First-principles data

1. acetylacetone (enol) adsorbed on bare α-quartz SiO2(0001), closed by siloxane bridges, non-dissociative adsorption, θ = 0.70 nm⁻²: RPA+rSE@PBEsol//r2SCAN+rVV10 (remark: not checked against measurements) E_ads (negative for stable adsorption) -0.44 eV
2. GaEt3 adsorbed on Si(111), with one H on each top Si atom, non-dissociative adsorption, θ = 0.87 nm⁻²: HSE06-D3//r2SCAN+rVV10 (remark: not checked against measurements) E_ads (negative for stable adsorption) -0.71 eV
3. CF2 adsorbed on bare monoclinic HfO2(-111), coverage 0.76 per nm², intact: ωB97M-V//r2SCAN+rVV10 (remark: not checked against measurements; at best metastable, as a reacted form is lower in r2SCAN+rVV10) E_ads (negative for stable adsorption) -1.80 eV
4. SiHCl3 adsorbed at the bare (0001) face of α-Al2O3, non-dissociative adsorption, θ = 0.73 nm⁻²: rev-vdW-DF2//r2SCAN+rVV10 (remark: not checked against measurements; at best metastable, as a reacted form is lower in r2SCAN+rVV10; a bond of the surface opens) E_ads (negative for stable adsorption) -1.23 eV
5. SiO adsorbed on the Ru (10-15) facet: optB88-vdW//rev-vdW-DF2 (remark: the same calculation in rev-vdW-DF2 missed its lab check) adsorption energy (negative values indicate binding) -4.00 eV, formation energy relative to H2O(g), SiH4(g) and H2(g) -2.78 eV